First-principles data

[PBEsol+DMFT at 600 K, paramagnetic] SrCrTeO6 [No. 5], double counting: following, kelvin: 600: calculated energy gap of the paramagnetic state from dynamical mean-field theory = 0.0 eV, DMFT long-time local moment along one axis in the paramagnetic state, maximum over sites = 2.0 μ_B, maximum DMFT instantaneous local moment √⟨m_z²⟩ = 2.33 μ_B
[PBEsol+DMFT at 600 K, paramagnetic] rhombohedral LaCrO3, double counting: following, kelvin: 600: calculated energy gap of the paramagnetic state from dynamical mean-field theory = 2.4 eV, DMFT long-time local moment along one axis in the paramagnetic state, maximum over sites = 2.9 μ_B, maximum DMFT instantaneous local moment √⟨m_z²⟩ = 3.02 μ_B; vs measured: LaCrO3 (Pnma): band gap = 3.21 eV (powder)